{"compound": "Ge₄Se₃Te", "space_group": "Pm", "method": "DFT-r2SCAN", "remark": "doubtful: it includes the strain energy of another functional's geometry", "energy of formation [eV/atom]": -0.13}
{"compound": "Sr₂MgPBi", "space_group": "P4/mmm", "method": "PET-MAD-S 1.6 (machine-learned potential)", "energy of formation [eV/atom]": -0.92}
{"compound": "Ga₂Ti₃Zr₃", "space_group": "P6̄m2", "method": "DFT-r2SCAN", "energy of formation [eV/atom]": -0.29}
{"compound": "AgZr₂", "space_group": "I4/mmm", "method": "DFT-r2SCAN", "energy of formation [eV/atom]": -0.11}
{"compound": "Al₂Au₂Y", "space_group": "I4/mmm", "method": "DFT (LDA)", "energy of formation [eV/atom]": -0.74}
{"compound": "AuKH₃", "space_group": "I4/mmm", "method": "vdW-DF2", "energy of formation [eV/atom]": -0.32}
{"compound": "PtRbCsC₂", "space_group": "P3m1", "method": "DFT-r2SCAN", "energy of formation [eV/atom]": -0.21}
{"compound": "C₆HBr₂N₃O₆", "space_group": "C2", "method": "SevenNet-l3i5+D3(BJ) (machine-learned potential)", "energy of formation [eV/atom]": -0.07}
{"compound": "HgPb₂O₂Cl₂", "space_group": "C2/m", "method": "DFT-PBEsol", "energy of formation [eV/atom]": -1.03}
{"compound": "La₂OSeF₂", "space_group": "R3̄m", "method": "SevenNet-0 (machine-learned potential)", "energy of formation [eV/atom]": -3.45}
{"compound": "GeSiC", "space_group": "Ima2", "method": "DFT-PBEsol", "energy of formation [eV/atom]": 0.48}
{"compound": "La2PdAuO6", "space_group": "R-3", "method": "SOGGA", "remark": "doubtful: it includes the strain energy of another functional's geometry", "energy of formation [eV/atom]": -1.83}
{"compound": "silver phosphate", "space_group": "P4̄3m", "lab value": "Ag3PO4 (P-43n): formation enthalpy = -988.31 kJ/mol", "method": "DFT-PBEsol", "energy of formation [eV/atom]": -1.06}
{"compound": "Ga₂BaGeO₆", "space_group": "R3̄", "system": "ordering with R3̄ symmetry, 33% of pairs unlike", "method": "DFT-PBEsol", "energy of formation [eV/atom]": -2.09}
{"compound": "Au₅Mn", "space_group": "Amm2", "method": "DFT-HSE06", "remark": "doubtful: it includes the strain energy of another functional's geometry", "energy of formation [eV/atom]": -0.15}
{"compound": "SrCaZnP2", "space_group": "Cmc21", "method": "DFT-HSE06", "energy of formation [eV/atom]": -1.08}
{"compound": "SnAu", "space_group": "P2₁/m", "lab value": "SnAu (NiAs type, P63/mmc): formation enthalpy = -30.1 kJ/mol (298 K)", "method": "rMS-RPBEl", "energy of formation [eV/atom]": -0.20}
{"compound": "Au₃Cu₃Pd₂", "space_group": "P2/m", "method": "vdW-DF-cx", "remark": "doubtful: it includes the strain energy of another functional's geometry", "energy of formation [eV/atom]": -0.02}
{"compound": "Mo₂Zr₄C₃", "space_group": "P3m1", "method": "DFT-HSE06", "remark": "doubtful: it includes the strain energy of another functional's geometry", "energy of formation [eV/atom]": -0.48}
{"compound": "Ga₂Al₅As₄Bi₃", "space_group": "R3m", "method": "PET-OMAD-S (machine-learned potential)", "energy of formation [eV/atom]": -0.13}
{"compound": "Fe₂Ca₂Ge₂C", "space_group": "C2/m", "method": "PET-OMat-S (machine-learned potential)", "energy of formation [eV/atom]": -0.38}
{"compound": "Au₅Ag₃Zr₄", "space_group": "I4mm", "method": "DFT-r2SCAN", "energy of formation [eV/atom]": -0.33}
{"compound": "Hg₅ZnS₂Te₄", "space_group": "P3m1", "method": "DFT-PBEsol", "energy of formation [eV/atom]": -0.16}
{"compound": "Bi₂SrBaO₆", "space_group": "Cm", "method": "DFT-r2SCAN", "energy of formation [eV/atom]": -2.02}